GGA-PBEsol gives TmMn2Ge2 in I4/mmm a net magnetization of 1.08 μB/atom.

OFR2 gives Ca3Pd9B2Ge in P-3m1 a DOS near EF (about ±0.4 eV) of 0.336 states/eV per atom.

r2SCAN+rVV10 predicts that the Heusler MgNi2In(110) surface (thickness t = 8.6 Å) has a DOS near EF (about ±0.2 eV) of 0.485 states/eV per atom.

r²SCAN gives Li substituting for Ru in WC-type RuB (1-in-18 replacement) a unit-cell parameter a of 2.851 Å, a lattice constant c of 2.848 Å, an average of the 6 shortest interatomic distances from the doping site of 2.188 Å and a per-atom volume change ΔV/V0 of -0.281 %.